Simulation summary

When a (0 1 1) slab of Ta11W5 in Pm is calculated with r2SCAN+rVV10, the γ_surf is 3.2 J m⁻². When Cu4MnSe4 in I-42m is calculated with Boltzmann equation in r2SCAN (remark: without scattering by electrons or spins; metallic, and in good metals electrons carry most of the heat; the lattice part leaves out scattering by electrons, so may be too high), the lattice thermal conductivity anisotropy ratio κ_max/κ_min at 300 K (BTE, r2SCAN) is 1.07, the lattice contribution to the thermal conductivity along the least conducting axis at 300 K, calculated by solving the BTE with the r²SCAN functional is 3.29 W m⁻¹ K⁻¹ and the orientationally averaged κ_lat at 300 K from r2SCAN is 3.45 W m⁻¹ K⁻¹. When Sc2W3O12 in Pbcn is calculated with r2SCAN with the gap of HSE06, with independent particles, the optical constant k of the film at 193 nm is 0.58 and the real part of the film's complex refractive index at 193 nm is 2.65. When CoMnV4O12 in C2/m is calculated with r2SCAN+U, the ρ is 4.20 g/cc and the energy relative to competing phases is 0 meV atom⁻¹. When Zn2OS in I-42d is calculated with r2SCAN, harmonic, the softest optical mode frequency at the Γ point (r2SCAN, negative for an unstable mode) is 102 cm⁻¹, the highest Γ-point phonon frequency without LO-TO splitting (r2SCAN) is 476 cm⁻¹, the lowest cell-doubling phonon frequency (r2SCAN, negative if imaginary) is 74 cm⁻¹, the frequency of the most unstable phonon mode from r2SCAN (negative, or 0 if all modes are stable) is 0 cm⁻¹, the r²SCAN maximum phonon frequency ω_max is 508 cm⁻¹ and the mean vibrational frequency from the r²SCAN functional is 261 cm⁻¹. When a (1 0 0) slab of G-phase Ta6Co16Ge7 is calculated with r²SCAN, the vacuum work function is 4.8 eV. When 1T-PtS2 in P-3m1 is calculated with a thermal average over PBEsol's bands (fitted to HSE06's, with spin-orbit coupling), the m*_cond (electrons, HSE06 bands) is 0.412 m0. We ran derived from AMSET without the carriers' screening of phonons (r2SCAN's bands fitted to HSE06's, with spin-orbit coupling), and from the phonons' Boltzmann equation (r2SCAN) on Zn3TeS2 in Cc and found that its maximum figure of merit zT under electron doping at 300 K based on the computed lattice thermal conductivity is 0.0062. When a (2 1 0) slab of NbVP in Pnma is calculated with r²SCAN, the γ_surf is 1.9 J m⁻². We ran r²SCAN on Sn4SbTe3 in I4/mmm and found that its spectral width of the hyperbolic region is 0.00 eV, its chroma C* is 3, its lightness in CIE L*a*b* colour space is 88, its a* value is 2, its b* is -2 and its minimum principal-axis plasma energy ħω_p,min is 2.89 eV. We ran Boltzmann equation in PET-OMat, on a structure that the potential relaxed and DFT didn't on AuCrO4 in P-1 (temperature: 300) (remark: without scattering by spins) and found that its lattice thermal conductivity along the b axis at 300 K from the Boltzmann transport equation with a machine-learning potential is 6.96 W m⁻¹ K⁻¹ and its MLIP-based BTE lattice thermal conductivity along c at 300 K is 5.97 W m⁻¹ K⁻¹. When Mg2CdSe3 in Cc is calculated with r2SCAN+rVV10, the a-axis lattice thermal conductivity at 300 K (r2SCAN, phonon BTE) is 5.64 W m⁻¹ K⁻¹, the BTE-calculated b-direction phonon thermal conductivity κ_ph at 300 K in r2SCAN is 4.95 W m⁻¹ K⁻¹, the lattice thermal conductivity κ_L in the c direction at 300 K from the phonon BTE with the r2SCAN functional is 5.48 W m⁻¹ K⁻¹, the phonon MFP at 50% of cumulative κ_L at 300 K from the Boltzmann transport equation with r2SCAN is 122.0 nm, the r2SCAN-BTE orientationally averaged lattice thermal conductivity at 300 K in the isotopically pure limit is 5.43 W m⁻¹ K⁻¹ and the proportion of heat-carrying phonon scattering due to four-phonon interactions in an r2SCAN BTE calculation at 300 K is 16.0 %.